Simulation summary

According to AM05, NaAgLiRhH6 (F-43m) (remark: doubtful: it includes the strain energy of another functional's geometry) has an energy of mixing ΔE_mix (reference states: Na2LiRhH6 and Ag2LiRhH6, both in space group Fm-3m) of -8.003 meV per atom.